First-principles data

Task: estimate the ωB97M-V/SMD//B3LYP-D4 result for the aqueous cleavage of the Ge-H bond of GeH2(GeH3)-H (a cluster model of germanium) by water (3 further explicit waters, in pure water, direct path with no adduct) (remark: this method missed its lab check).
Answer: electronic energy change on forming the reactant complex from the isolated reactants -18.7 kJ/mol, electronic energy of the transition state relative to the separated reactants (Ge-O forms, Ge-H breaks and 4 H transfers) 151.5 kJ/mol and E_el(product complex) − E_el(separated reactants) -0.8 kJ/mol

Q: What does ωB97M-V/SMD//B3LYP-D4 give for HF-induced Si–Cl bond rupture in SiCl3-Cl in aqueous media (microsolvated by 3 extra waters, 1 mol/L etchant, associative route) (remark: this method missed its lab check)?
A: The electronic energy change on forming the reactant complex from the isolated reactants is -12.6 kJ/mol, the E_el(TS1) − E_el(separated reactants) for Si–F bond formation with 2 H transfers is 5.2 kJ/mol, the adduct-intermediate electronic energy measured from the reactants at infinite separation is -52.6 kJ/mol, the ΔE_elec of the Si–Cl bond-breaking transition state TS2 vs. separated reactants is -46.5 kJ/mol and the E_el(product complex) − E_el(separated reactants) is -61.4 kJ/mol.

Task: estimate the ωB97M-V/SMD//B3LYP-D4 result for the cleavage of the Ge–Si bond by aqueous NH2O⁻ in the GeH2(SiH3)-SiH3 cluster model of SiGe (with 3 extra water molecules treated explicitly, 1 mol L⁻¹ etchant, direct pathway involving no adduct) (remark: this method missed its lab check).
Answer: electronic energy change on forming the reactant complex from the isolated reactants -24.0 kJ/mol, ΔE_elec(separated reactants → IM, bond cleaved, new group on the centre) 52.9 kJ/mol, electronic energy of the second transition state relative to the separated reactants (Ge-O forms and H transfer) 84.4 kJ/mol and E_el(product complex) − E_el(separated reactants) -29.2 kJ/mol

Q: What does ωB97M-V/SMD//B3LYP-D4 give for the oxidation of the In–Sb bond in the InSb cluster model In(OH)2(H2O)-SbH2 by H2O2 in aqueous solution (3 extra explicit H2O, [etchant] = 1 M, multistep oxidation pathway) (remark: this method missed its lab check; includes the metal's uptake of water; the metal may hold too few waters)?
A: The electronic energy change on forming the reactant complex from the isolated reactants is -79.5 kJ/mol, the E_el(TS1) − E_el(separated reactants) for In–O bond formation with 2 H transfers is -28.6 kJ/mol, the electronic energy of the pre-cleavage intermediate bearing a new non-water ligand on the metal, referenced to the free reactants is -78.3 kJ/mol and the E_el(product complex) − E_el(separated reactants) is -358.9 kJ/mol.

Q: What does ωB97M-V/SMD//B3LYP-D4 give for the oxidation of the Si–Ge bond in the SiGe cluster model SiH2(GeH3)-GeH3 by H2SO5 in aqueous solution (one-step oxidation mechanism, with 3 additional explicit waters, etchant as a preformed complex at 1 M) (remark: this method missed its lab check)?
A: The electronic energy change on forming the reactant complex from the isolated reactants is -20.1 kJ/mol, the electronic energy of the transition state relative to the separated reactants (Si-O forms, Ge-O forms, Si-Ge breaks, O-O breaks and 2 H transfers) is 89.7 kJ/mol and the E_el(product complex) − E_el(separated reactants) is -475.2 kJ/mol.

Q: What does ωB97M-V/SMD//B3LYP-D4 give for the reaction SiH2(GeH3)-GeH3 + HF + HCl (aq, Si-Ge cleavage, SiGe cluster model) (3 additional explicit water molecules, 1 M preassociated etchant, direct pathway without adduct formation) (remark: this method missed its lab check)?
A: The electronic energy change on forming the reactant complex from the isolated reactants is -24.3 kJ/mol, the electronic energy of the transition state relative to the separated reactants (Si-F forms, Si-Ge breaks and 3 H transfers) is 59.0 kJ/mol and the E_el(product complex) − E_el(separated reactants) is -98.1 kJ/mol.

Q: What does ωB97M-V/SMD//B3LYP-D4 give for the Si-O bond-breaking step for hydrogen silsesquioxane (cluster model SiH2(OSiH3)-OSiH3) reacting with H3PO4 in water (microsolvated by 3 extra waters, 1 mol/L etchant, associative route) (remark: this method missed its lab check)?
A: The electronic energy change on forming the reactant complex from the isolated reactants is -36.6 kJ/mol, the ΔE‡_el (separated reactants → TS1, Si-O bond formation) is -4.2 kJ/mol, the ΔE_elec of the first intermediate (adduct) vs. separated reactants is -5.8 kJ/mol, the electronic energy of the second saddle point (H transfer) relative to the separated-reactant asymptote is 0.6 kJ/mol, the INT2 (adduct) electronic energy relative to infinitely separated reactants is -7.7 kJ/mol and the third-step (Si–O bond scission) transition-state electronic energy relative to the reactants at infinite separation is -2.2 kJ/mol.

Task: estimate the ωB97M-V/SMD//B3LYP-D4 result for the reaction Si(OH)3-SiH3 + F⁻ (Si-Si cleavage, aqueous, Si cluster model) (microsolvated by 3 extra waters, 1 mol/L etchant, associative route) (remark: this method missed its lab check).
Answer: electronic energy change on forming the reactant complex from the isolated reactants -60.2 kJ/mol, ΔE‡_el (separated reactants → TS1, Si-F bond formation) -36.3 kJ/mol, ΔE_elec of the first intermediate (adduct) vs. separated reactants -51.9 kJ/mol, ΔE‡_elec (separated reactants → TS2, Si–Si bond rupture) -24.0 kJ/mol, electronic energy of the post-cleavage intermediate Int2 (new ligand on the central atom) relative to the separated-reactant asymptote -42.0 kJ/mol and third-step (H transfer) transition-state electronic energy relative to the reactants at infinite separation -31.3 kJ/mol

Q: What does ωB97M-V/SMD//B3LYP-D4 give for the aqueous cleavage of the Si-N bond of Si(NH2)2(OH)-NH2 (a cluster model of silicon nitride) by water (helped by H3PO4) (3 further explicit waters, etchant at 1 mol/L, associative path) (remark: this method missed its lab check)?
A: The electronic energy change on forming the reactant complex from the isolated reactants is -76.6 kJ/mol, the ΔE‡_el (separated reactants → TS1, Si-O bond formation) is -64.9 kJ/mol, the ΔE_elec of the first intermediate (adduct) vs. separated reactants is -82.2 kJ/mol, the ΔE_elec of transition state TS2 (2-fold H transfer) vs. separated reactants is -82.9 kJ/mol, the INT2 (adduct) electronic energy relative to infinitely separated reactants is -156.7 kJ/mol and the third-step (Si–N bond scission) transition-state electronic energy relative to the reactants at infinite separation is -111.6 kJ/mol.

Q: What does ωB97M-V/SMD//B3LYP-D4 give for the attack of aqueous H3PO4 that severs the Zn–O bond of Zn(OH)(H2O)2–OZn(OH)(H2O)2 (a molecular model of indium, gallium, zinc or tin oxides such as IGZO or ITO) (3 additional explicit waters, etchant concentration 1 mol/L, via initial coordination of the entering group to the metal) (remark: this method missed its lab check; includes the metal's uptake of water; the metal may hold too few waters; forms with a further bridge, which can be much lower, were left out)?
A: The electronic energy change on forming the reactant complex from the isolated reactants is -146.7 kJ/mol, the ΔE‡_el (separated reactants → TS1, Zn-O bond formation) is -149.0 kJ/mol, the electronic energy of the pre-cleavage intermediate bearing a new non-water ligand on the metal, referenced to the free reactants is -174.2 kJ/mol, the ΔE_elec of the Zn–O bond-breaking transition state TS2 vs. separated reactants is -131.9 kJ/mol and the E_el(product complex) − E_el(separated reactants) is -151.5 kJ/mol.

Task: estimate the ωB97M-V/SMD//B3LYP-D4 result for the oxidation of the Ge–Si bond in the SiGe cluster model GeH2(SiH3)-SiH3 by Cl2 in aqueous solution (3 additional explicit water molecules, 1 M etchant, single-step oxidation) (remark: this method missed its lab check).
Answer: electronic energy change on forming the reactant complex from the isolated reactants -24.2 kJ/mol, electronic energy of the transition state relative to the separated reactants (Ge-Cl forms, Si-Cl forms, Ge-Si breaks and Cl-Cl breaks) 46.2 kJ/mol and E_el(product complex) − E_el(separated reactants) -395.9 kJ/mol

Q: What does ωB97M-V/SMD//B3LYP-D4 give for the aqueous cleavage of the Si-O bond of Si(CH3)2(CH2OC(O)(C(CH3)(=CH2)))-OCH3 by acid hydrolysis with H3O⁺ (microsolvated by 3 extra waters, 1 mol/L etchant, associative route) (remark: this method missed its lab check)?
A: The electronic energy change on forming the reactant complex from the isolated reactants is -50.9 kJ/mol, the electronic energy of the first transition structure (Si–O formation accompanied by H transfer) measured from the reactants at infinite separation is -27.3 kJ/mol, the adduct-intermediate electronic energy measured from the reactants at infinite separation is -33.9 kJ/mol, the electronic energy ΔE_el of the second TS (H transfer with rupture of the Si–O bond) referenced to the infinitely separated reactants is -18.0 kJ/mol and the E_el(product complex) − E_el(separated reactants) is -52.7 kJ/mol.

Q: What does ωB97M-V/SMD//B3LYP-D4 give for Si–O bond breaking by HF2⁻(aq) in the Si(OH)3-OB(OH)2 cluster model of borosilicate glass (microsolvated by 3 extra waters, 1 mol/L etchant, associative route) (remark: this method missed its lab check)?
A: The electronic energy change on forming the reactant complex from the isolated reactants is -65.8 kJ/mol, the ΔE‡_el (separated reactants → TS1, Si-F bond formation) is -38.5 kJ/mol, the ΔE_elec of the first intermediate (adduct) vs. separated reactants is -57.0 kJ/mol, the electronic energy of the second saddle point (H transfer) relative to the separated-reactant asymptote is -47.1 kJ/mol, the INT2 (adduct) electronic energy relative to infinitely separated reactants is -57.2 kJ/mol and the third-step (Si–O bond scission) transition-state electronic energy relative to the reactants at infinite separation is -47.2 kJ/mol.

Q: What does ωB97M-V/SMD//B3LYP-D4 give for the splitting of the germanium–oxygen bond of Ge(OH)3-OSiH3, a cluster mimicking the oxide formed from SiGe, by a water molecule in aqueous solution (associative mechanism, in pure water, 3 extra water molecules treated explicitly) (remark: this method missed its lab check)?
A: The electronic energy change on forming the reactant complex from the isolated reactants is -41.0 kJ/mol, the ΔE‡_el (separated reactants → TS1, Ge-O bond formation) is -28.2 kJ/mol, the ΔE_elec of the first intermediate (adduct) vs. separated reactants is -39.0 kJ/mol, the ΔE_elec of transition state TS2 (2-fold H transfer) vs. separated reactants is -11.0 kJ/mol, the INT2 (adduct) electronic energy relative to infinitely separated reactants is -16.4 kJ/mol and the third-step (H transfer) transition-state electronic energy relative to the reactants at infinite separation is -10.3 kJ/mol.

Q: What does ωB97M-V/SMD//B3LYP-D4 give for the aqueous oxidation of the Si-Si bond of SiH3-SiH3 (a cluster model of silicon) by HO2⁻ (3 extra explicit H2O, [etchant] = 1 M, multistep oxidation pathway) (remark: this method missed its lab check)?
A: The electronic energy change on forming the reactant complex from the isolated reactants is -23.9 kJ/mol, the ΔE‡_el (separated reactants → TS1, Si-O bond formation) is -23.5 kJ/mol, the electronic energy of the intermediate relative to the separated reactants (with the bond whole) is -31.6 kJ/mol, the electronic energy of the second transition state relative to the separated reactants (Si-O forms, Si-Si breaks and O-O breaks) is 5.1 kJ/mol and the E_el(product complex) − E_el(separated reactants) is -555.8 kJ/mol.

Task: estimate the ωB97M-V/SMD//B3LYP-D4 result for the aqueous cleavage of the Si-Si bond of SiH3-SiH3 (a cluster model of silicon) by F⁻ (microsolvated by 3 extra waters, 1 mol/L etchant, associative route) (remark: this method missed its lab check).
Answer: electronic energy change on forming the reactant complex from the isolated reactants -21.2 kJ/mol, ΔE‡_el (separated reactants → TS1, Si-F bond formation) -1.5 kJ/mol, ΔE_elec of the first intermediate (adduct) vs. separated reactants -6.6 kJ/mol, electronic energy of the post-cleavage intermediate Int2 (new ligand on the central atom) relative to the separated-reactant asymptote 33.8 kJ/mol, electronic energy of the third intermediate relative to the separated reactants (with the bond broken and a new group on the center) 18.5 kJ/mol and electronic energy of the fourth transition state (hydrogen transfer) relative to the isolated reactants 35.3 kJ/mol

Task: estimate the ωB97M-V/SMD//B3LYP-D4 result for the aqueous cleavage of the Ti-N bond of Ti(NH2)3-NHTi(NH2)3 (a cluster model of a nitrogen-rich nitride of Ti) by HO2⁻ (keeping its O-O bond) (with 3 extra water molecules treated explicitly, 1 mol L⁻¹ etchant, direct pathway involving no adduct) (remark: this method missed its lab check; includes the metal's uptake of water; the metal may hold too few waters; forms with a further bridge, which can be much lower, were left out).
Answer: electronic energy change on forming the reactant complex from the isolated reactants -391.9 kJ/mol, electronic energy of the transition state relative to the separated reactants (Ti-O forms and Ti-N breaks) -354.4 kJ/mol and E_el(product complex) − E_el(separated reactants) -428.0 kJ/mol

Q: What does ωB97M-V/SMD//B3LYP-D4 give for aqueous-phase silicon–nitrogen bond hydrolysis assisted by H3PO4 in silicon nitride modeled as the Si(NH2)3-NHSi(OH)3 cluster (microsolvated by 3 extra waters, 1 mol/L etchant, associative route) (remark: this method missed its lab check)?
A: The electronic energy change on forming the reactant complex from the isolated reactants is -86.1 kJ/mol, the ΔE‡_el (separated reactants → TS1, Si-O bond formation) is -74.7 kJ/mol, the ΔE_elec of the first intermediate (adduct) vs. separated reactants is -122.3 kJ/mol, the ΔE_elec of transition state TS2 (2-fold H transfer) vs. separated reactants is -106.5 kJ/mol, the INT2 (adduct) electronic energy relative to infinitely separated reactants is -172.8 kJ/mol and the E_rel of TS3 (2 H transfers, electronic energy, zero at isolated reactants) is -95.7 kJ/mol.

Task: estimate the ωB97M-V/SMD//B3LYP-D4 result for the aqueous cleavage of the Si-N bond of SiF-NH at a corner of the cage Si4(NH)6, whose other corners bear H (a cluster model of silicon nitride) by H3PO4 (3 further explicit waters, etchant at 1 mol/L, associative path) (remark: this method missed its lab check).
Answer: electronic energy change on forming the reactant complex from the isolated reactants -61.4 kJ/mol, ΔE‡_el (separated reactants → TS1, Si-O bond formation) -40.7 kJ/mol, ΔE_elec of the first intermediate (adduct) vs. separated reactants -87.9 kJ/mol, INT2 (adduct) electronic energy relative to infinitely separated reactants -97.8 kJ/mol, ΔE_elec of the Si–N bond-breaking transition state TS2 vs. separated reactants -103.4 kJ/mol and E_el(product complex) − E_el(separated reactants) -194.9 kJ/mol

Q: What does ωB97M-V/SMD//B3LYP-D4 give for neutral Ge–Te bond hydrolysis in GeH2(OH)–TeGeH3 (GeTe cluster model) in water (pure water, 3 explicit water molecules added, direct reaction, no adduct formed) (remark: this method missed its lab check)?
A: The electronic energy change on forming the reactant complex from the isolated reactants is -34.6 kJ/mol, the electronic energy of the transition state relative to the separated reactants (Ge-O forms, Ge-Te breaks and H transfer) is 20.9 kJ/mol and the E_el(product complex) − E_el(separated reactants) is -2.1 kJ/mol.

Q: What does ωB97M-V/SMD//B3LYP-D4 give for cleavage by H3PO4 in water of the Si–N bond of a corner SiH-NH unit in the silicon nitride cage cluster Si4(NH)6 with its remaining corners capped by H (with 3 extra water molecules treated explicitly, 1 mol L⁻¹ etchant, direct pathway involving no adduct) (remark: this method missed its lab check)?
A: The electronic energy change on forming the reactant complex from the isolated reactants is -68.2 kJ/mol, the electronic energy of the transition state relative to the separated reactants (Si-O forms, Si-N breaks and 3 H transfers) is -55.8 kJ/mol and the E_el(product complex) − E_el(separated reactants) is -184.6 kJ/mol.

Q: What does ωB97M-V/SMD//B3LYP-D4 give for the aqueous cleavage of the Si-O bond of SiF3-OSO2OH (a cluster model of SiO2 in sulfuric acid) by HF (3 further explicit waters, etchant at 1 mol/L, associative path) (remark: this method missed its lab check)?
A: The electronic energy change on forming the reactant complex from the isolated reactants is -93.5 kJ/mol, the E_el(TS1) − E_el(separated reactants) for Si–F bond formation with 2 H transfers is -82.4 kJ/mol, the adduct-intermediate electronic energy measured from the reactants at infinite separation is -129.2 kJ/mol and the E_el(product complex) − E_el(separated reactants) is -127.6 kJ/mol.

Task: estimate the ωB97M-V/SMD//B3LYP-D4 result for Si–C bond cleavage by aqueous F⁻ in the low-k organosilicate cluster model Si(OSiH3)2(OH)-CH3 (microsolvated by 3 extra waters, 1 mol/L etchant, associative route) (remark: this method missed its lab check).
Answer: electronic energy change on forming the reactant complex from the isolated reactants -49.9 kJ/mol, ΔE‡_el (separated reactants → TS1, Si-F bond formation) -22.4 kJ/mol, adduct-intermediate electronic energy measured from the reactants at infinite separation -36.4 kJ/mol, electronic energy ΔE_el of the second TS (H transfer with rupture of the Si–C bond) referenced to the infinitely separated reactants 106.9 kJ/mol and E_el(product complex) − E_el(separated reactants) -125.3 kJ/mol

Q: What does ωB97M-V/SMD//B3LYP-D4 give for Sc–N bond cleavage in Sc(OH)2(H2O)-NHSc(OH)2(H2O) (a cluster model of ScN) by H3PO4 in aqueous solution (3 additional explicit waters, etchant concentration 1 mol/L, via initial coordination of the entering group to the metal) (remark: this method missed its lab check; includes the metal's uptake of water; the metal may hold too few waters; forms with a further bridge, which can be much lower, were left out)?
A: The electronic energy change on forming the reactant complex from the isolated reactants is -199.4 kJ/mol, the ΔE‡_el (separated reactants → TS1, Sc-O bond formation) is -191.6 kJ/mol, the ΔE_el(INT1, bond intact, new non-aqua ligand on the metal) vs. separated reactants is -237.0 kJ/mol, the ΔE‡_elec (separated reactants → TS2, Sc–O bond formation) is -199.2 kJ/mol, the electronic energy of the second reaction intermediate referenced to the free reactants (before bond cleavage, metal bearing a new non-water ligand) is -242.1 kJ/mol and the E_el(product complex) − E_el(separated reactants) is -288.3 kJ/mol.

Task: estimate the ωB97M-V/SMD//B3LYP-D4 result for the oxidation of the Ge–Si bond in Ge(SiH3)(OH)2-SiH3 (a cluster model of SiGe) by aqueous H2O2 in the presence of HCl (stepwise oxidation mechanism, with 3 additional explicit waters, etchant as a preformed complex at 1 M) (remark: this method missed its lab check).
Answer: electronic energy change on forming the reactant complex from the isolated reactants -59.3 kJ/mol, electronic energy of the first transition state relative to the separated reactants (Si-O forms, Ge-Si breaks and 2 H transfers) 24.1 kJ/mol, electronic energy of the intermediate relative to the separated reactants (with the bond broken and nothing in its place) -61.8 kJ/mol, electronic energy of the second transition state relative to the separated reactants (Ge-O forms, O-O breaks and 2 H transfers) 5.6 kJ/mol and E_el(product complex) − E_el(separated reactants) -513.6 kJ/mol

Task: estimate the ωB97M-V/SMD//B3LYP-D4 result for the aqueous oxidation of the Si-Si bond of SiH(OH)-SiH2 in the ring SiH(OH)(SiH2)4 (a cluster model of amorphous silicon) by H2O2 (3 further explicit waters, etchant at 1 mol/L, multistep oxidation) (remark: this method missed its lab check).
Answer: electronic energy change on forming the reactant complex from the isolated reactants -39.6 kJ/mol, E_el(TS1) − E_el(separated reactants) for Si–O bond formation with 3 H transfers 26.6 kJ/mol, adduct-intermediate electronic energy measured from the reactants at infinite separation 10.5 kJ/mol, electronic energy of the second transition state relative to the separated reactants (Si-O forms, Si-Si breaks, O-O breaks and H transfer) 32.2 kJ/mol and E_el(product complex) − E_el(separated reactants) -573.6 kJ/mol

Q: What does ωB97M-V/SMD//B3LYP-D4 give for the aqueous cleavage of the Si-N bond of SiH(OH)2-NHSiH3 (a cluster model of silicon nitride) by water (helped by H3PO4) (3 further explicit waters, etchant at 1 mol/L, associative path) (remark: this method missed its lab check)?
A: The electronic energy change on forming the reactant complex from the isolated reactants is -46.5 kJ/mol, the ΔE‡_el (separated reactants → TS1, Si-O bond formation) is -31.8 kJ/mol, the ΔE_elec of the first intermediate (adduct) vs. separated reactants is -54.8 kJ/mol, the electronic energy of the second saddle point (H transfer) relative to the separated-reactant asymptote is -54.6 kJ/mol, the INT2 (adduct) electronic energy relative to infinitely separated reactants is -56.3 kJ/mol and the third-step (Si–N bond scission) transition-state electronic energy relative to the reactants at infinite separation is -49.7 kJ/mol.

Q: What does ωB97M-V/SMD//B3LYP-D4 give for Si-N bond scission by aqueous H3PO4 in Si(OH)3-NHSiF3 (a model cluster for Si3N4) (microsolvated by 3 extra waters, 1 mol/L etchant, associative route) (remark: this method missed its lab check)?
A: The electronic energy change on forming the reactant complex from the isolated reactants is -49.8 kJ/mol, the ΔE‡_el (separated reactants → TS1, Si-O bond formation) is -25.3 kJ/mol, the ΔE_elec of the first intermediate (adduct) vs. separated reactants is -41.6 kJ/mol, the electronic energy of the second saddle point (H transfer) relative to the separated-reactant asymptote is -21.4 kJ/mol, the INT2 (adduct) electronic energy relative to infinitely separated reactants is -44.1 kJ/mol and the third-step (H transfer) transition-state electronic energy relative to the reactants at infinite separation is -3.3 kJ/mol.

Task: estimate the ωB97M-V/SMD//B3LYP-D4 result for the H3PO4-aided aqueous reaction of water with the SiCN model cluster Si(OH)3-N(CH3)2 that breaks the Si–N bond (microsolvated by 3 extra waters, 1 mol/L etchant, associative route) (remark: this method missed its lab check).
Answer: electronic energy change on forming the reactant complex from the isolated reactants -98.1 kJ/mol, ΔE‡_el (separated reactants → TS1, Si-O bond formation) -91.3 kJ/mol, ΔE_elec of the first intermediate (adduct) vs. separated reactants -96.7 kJ/mol, electronic energy of the second saddle point (H transfer) relative to the separated-reactant asymptote -90.4 kJ/mol, INT2 (adduct) electronic energy relative to infinitely separated reactants -100.0 kJ/mol and electronic energy of TS3 (Si–N bond cleavage and H transfer) relative to separated reactants -78.1 kJ/mol

Task: estimate the ωB97M-V/SMD//B3LYP-D4 result for the aqueous-phase hydrolysis of the In-P linkage by H3O⁺ in the In(OH)2(H2O)-PH2 cluster representing InP (microsolvated by 3 additional H2O, c(etchant) = 1 mol/L, bond hydrolysis) (remark: this method missed its lab check; includes the metal's uptake of water; the metal may hold too few waters).
Answer: electronic energy change on forming the reactant complex from the isolated reactants -125.3 kJ/mol, electronic energy of the first transition state relative to the separated reactants (H transfer) -4.8 kJ/mol, electronic energy of the intermediate relative to the separated reactants (with the bond whole and no new group other than water on the metal) -69.3 kJ/mol, ΔE_elec of the In–P bond-breaking transition state TS2 vs. separated reactants -59.3 kJ/mol and E_el(product complex) − E_el(separated reactants) -67.2 kJ/mol

Q: What does ωB97M-V/SMD//B3LYP-D4 give for the aqueous cleavage of the Si-O bond of SiF-O at a corner of the cube Si8O12, whose other corners bear H (a cluster model of SiO2) by H3PO4 (microsolvated by 3 extra waters, 1 mol/L etchant, associative route) (remark: this method missed its lab check)?
A: The electronic energy change on forming the reactant complex from the isolated reactants is -32.9 kJ/mol, the ΔE‡_el (separated reactants → TS1, Si-O bond formation) is -13.7 kJ/mol, the adduct-intermediate electronic energy measured from the reactants at infinite separation is -53.4 kJ/mol, the electronic energy ΔE_el of the second TS (H transfer with rupture of the Si–O bond) referenced to the infinitely separated reactants is 11.0 kJ/mol and the E_el(product complex) − E_el(separated reactants) is -38.1 kJ/mol.

Q: What does ωB97M-V/SMD//B3LYP-D4 give for the aqueous Ge(GeH3)2(OH)–H + F⁻ reaction (Ge–H scission, cluster model of germanium) (with 3 extra water molecules treated explicitly, 1 mol L⁻¹ etchant, direct pathway involving no adduct) (remark: this method missed its lab check)?
A: The electronic energy change on forming the reactant complex from the isolated reactants is -42.5 kJ/mol, the ΔE_elec(separated reactants → IM, bond cleaved, new group on the centre) is 81.3 kJ/mol, the electronic energy of the second saddle point (H transfer) relative to the separated-reactant asymptote is 89.2 kJ/mol and the E_el(product complex) − E_el(separated reactants) is 5.4 kJ/mol.